First-principles data

compound; space group; case; theory; calculated band gap [eV]
C6H8B2Te4; P-1; under an applied pressure of 2 GPa; DFT-LDA; 1.15